First-principles data

Ba2CuO2Br [R-3m], at 300 K by r2SCAN+rVV10 => cubic forces at classical thermal displacements percent of harmonic 22, four phonon percent of heat carrying phonons scattering 13, tunnelling percent of conductivity 3